DFT results

compound & symmetry & system & method & remark & ionization potential [eV] \\
\hline
Y3CuGeS7 & P63 & (10-10) surface, ending in S over S and Y, from the bulk band edges & DFT-r2SCAN & - & 5.8 \\
Na₂BaAl₄Si₄O₁₆ (100) & Iba2 & O (out of AlO₃) termination above Si, AlO₂ (out of AlO₃) and 2 O, from the bulk band edges & DFT-r2SCAN & - & 8.4 \\
spinel MgIn₂O₄ (311) & Fd3̄m & half a plane of In termination above 3 O, from the bulk band edges & DFT-r2SCAN & - & 6.7 \\
LiGaSiO4 & Pna21 & (210) surface, ending in O over GaO, from the bulk band edges & DFT-HSE06 & - & 8.4 \\
Zn4P6ON12 & I-43m & (110) surface, ending in half a plane of P over 2 N, Zn and P2N3, from the bulk band edges & DFT-r2SCAN & - & 7.2 \\
CuMg₂AlSe₄ (001) & I4̄2m & half a plane of Mg termination above 2 Se, from the bulk band edges & DFT-HSE06 & - & 7.2 \\
Dion–Jacobson layered perovskite CsBiNb₂O₇ (210) & - & O termination above O, O, Nb and CsBiO, from the bulk band edges & DFT-r2SCAN & - & 7.2 \\
Sn2P2Se6 & P21/c & (001) surface, ending in Se over Sn, from the bulk band edges & r²SCAN+rVV10 & - & 5.5 \\
ScCrN₂ (101̄4) & R3̄m & ScCrN₂ termination above ScCrN₂, from the bulk band edges & DFT-HSE06 & - & 4.5 \\
Ba₈Al₁₀O₅(BO₃)₁₂ (010) & P1̄ & half a plane of Ba₂O₂ termination above half a plane of Ba₂O₂ and B, from the bulk band edges & DFT-r2SCAN & - & 4.8 \\
Rb3PO4 & Pnma & (100) surface, ending in O over 2 Rb, from the bulk band edges & DFT-r2SCAN & - & 5.1 \\
Ca₂InRhO₆ (010) & P2₁/c & O termination above O, from the bulk band edges & DFT-r2SCAN & - & 5.5 \\
AgPO₃ (102̄) & P2₁/c & O termination above O and AgO, from the bulk band edges & DFT-HSE06 & - & 7.8 \\
CaAlO(BO₃) & Ccc2 & (130) facet, O termination above Ca (out of CaB), B (out of CaB), O and 3 O, from the bulk band edges & DFT-r2SCAN & - & 6.9 \\
Mg2Al4Si5O18 & Cccm & (111) surface, ending in half a plane of O over O and Mg, from the bulk band edges & DFT-HSE06 & - & 8.8 \\
VPS₄ (001) & C2/m & 2 S termination above S, from the bulk band edges & r²SCAN+rVV10 & - & 5.9 \\
TiTaO₄ (100) & I4₁md & O termination above TiTaO₂, from the bulk band edges & r²SCAN+U & - & 5.4 \\
luzonite-type In₀.₂₅Ga₀.₇₅As (210) & - & As termination above InGa, from the bulk band edges & DFT-HSE06 & - & 4.8 \\
AgHgPS₄ (101̄) & Pc & S termination above AgHgP, from the bulk band edges & DFT-r2SCAN & - & 6.5 \\
SnC₂O₄ (101̄) & C2/c & O termination above O and C, from the bulk band edges & DFT-HSE06 & - & 7.6 \\
Sr₃CaRhO₆ (022̄1) & R3̄c & O termination above SrCaO (out of SrCaO₂) and O, from the bulk band edges & DFT-r2SCAN & - & 3.4 \\
DyCo(CN)₆ (112̄0) & P6₃/mmc & 2 C termination above 2 N and DyCoC₂N₂, from the bulk band edges & DFT-HSE06 & 4f levels left out & 7.6 \\
Lu2Si2O7 & P21/c & (011) surface, ending in O over Lu, O and O, from the bulk band edges & DFT-HSE06 & - & 7.5 \\
Mg4MnO5 & C2/m & (101) surface, ending in Mg4MnO5 over Mg4MnO5, from the bulk band edges & r²SCAN+U & - & 3.7 \\